Computed values

Q: What does HSE06 give for orthorhombic Ti-Nb compound TiNb2 (Cmcm) (-2% isotropic strain within the (100) plane)?
A: The volume is 17.2 Å³/atom.

Q: What does PBEsol give for tetragonal Co-Cu-Ag compound CoCu4Ag4 (I4/mmm) (remark: not the ground state)?
A: The transverse speed of sound in a polycrystal is 1.985 km/s and the elastic Debye temperature is 278.4 K.

Q: What does PET-OMat-S (machine-learned potential) give for AgBC4PN3 (R3m) (-2.4% uniaxial strain along [11-20])?
A: The volume is 20.7 Å³/atom.

Task: estimate the OFR2 result for trigonal Hg3Pb3S2Se4 (P-3m1).
Answer: energy of formation -0.39 eV/atom

Q: What does SCAN give for orthorhombic bismuth molybdenum nitride BiMoN3 (Ama2) (-1% uniaxial deformation along [100])?
A: The hole mass (harmonic mean over directions) is 0.443 m_e.

Task: estimate the HSE06 result for hexagonal CdCaPH (P6_3mc) (-1% isotropic strain within the (0001) plane).
Answer: volume 19.0 Å³/atom

Q: What does r2SCAN give for hexagonal palladium bismuth telluride Pd2BiTe (P-6m2) (+2.4% uniaxial deformation along [1-100])?
A: The lattice constant a is 4.309 Å, the lattice constant c is 5.662 Å, the density is 10.22 g/cm³, the mean distance to the nearest neighbour is 2.827 Å, the shortest distance from Te to its first shell of neighbours is 2.833 Å and the longest distance from Te to its first shell of neighbours is 2.851 Å.

Q: What does PBEsol give for orthorhombic Ti-Nb-Mn compound Ti3NbMn4 (Pmmm)?
A: The density of states within about 0.4 eV of the Fermi level is 1.040 states/eV per atom and the energy relative to the Fmmm order is 4.248 meV/atom.

Task: estimate the HSE06 result for triclinic TiAg2CaSSe3 (P1).
Answer: computed smallest direct gap 1.416 eV

Q: What does vdW-DF give for trigonal In3PAs2 (P-3m1)?
A: The energy of formation is 0.00 eV/atom.

Task: estimate the PBEsol result for Ta3TiC2Pb2 (P3m1).
Answer: bulk modulus 159 GPa

Q: What does r2SCAN-L give for Li2NbVS4 (P-6m2)?
A: The computed band gap is 0.37 eV.